First-principles data

Formula & Space group & Method & Result \\
\hline
SrIrAl & Pbcm & r²SCAN & absorption of a small sphere in water (400 to 700 nm) 17 μm²/μm³; absorption of a small sphere in water (700 to 1350 nm) 5.6 μm²/μm³ \\
K$_6$AlSb$_3$ & P2$_1$/m & r2SCAN+rVV10 & volume 36.0 Å³/atom \\
Li$_2$Al$_2$CrSbO$_8$ & Cm & r2SCAN+U shifted to the HSE06 gap & onset of direct absorption at 1 per μm 4.77 eV; computed onset above band gap 0.46 eV; onset of direct absorption at 10 per μm 6.07 eV; direct absorption at 589 nm 0.00 per μm; efficiency of an ideal solar cell 0.5 μm thick by direct absorption 0.0 % \\
ScTaRh6 & Fm-3m & r²SCAN & mean Bader charge (Sc) 1.61 e; mean Bader charge (Ta) 1.53 e; mean Bader charge (Rh) -0.52 e \\